Computed values

[r²SCAN+rVV10] a-SiO₂ slab with 4.1 surface OH per nm², reaction WF6 → WF5* + F* at a full inhibitor layer of bis(dimethylamino)dimethylsilane (bound by SiMe2(NMe2)2 + H* → SiC4H12N* + C2H7N; 2.1 per nm²), less one molecule per cell,, 1.45 nm² periodic slab model (remark: one patch of a glass that a learned potential made; the reference layer relaxed to a lower form; the slab has a lower form): transition-state Bader charge of the reacting Si atom = 3.34 e, transition-state Bader charge of the reacting O atom = -1.16 e, transition-state Bader charge of the reacting W atom = 3.44 e, transition-state Bader charge of the reacting F atom = -0.83 e
[r²SCAN+rVV10] amorphous Si₃N₄ with 4.3 NH₂ and 4.3 NH per 100 Å² of surface, reaction Si(nBu)(OH)3 → C4H11O3Si* + H* (by O-H scission, opening one of the surface's Si-N bonds; Si(nBu)(OH)3 = butyltrihydroxysilane), 1.16 nm² periodic slab model (remark: crowded by its periodic images; one patch of a glass that a learned potential made; the slab has a lower form): transition-state Bader charge of the reacting Si atom = 3.17 e, transition-state Bader charge of the reacting N atom = -1.69 e, transition-state Bader charge of the reacting O atom = -1.59 e, transition-state Bader charge of the reacting H atom = 0.49 e